Calculated properties

GW (G₀W₀@PBEsol) gives CsPtO₆I in P312, No. 149 a calculated band-gap energy of 3.91 eV. hybrid DFT (HSE06) predicts that TaVMoRu in P4mm, No. 99 (+1.5% biaxial strain in the (100) plane, other dimensions held) has a calculated band-gap energy of 0.00 eV.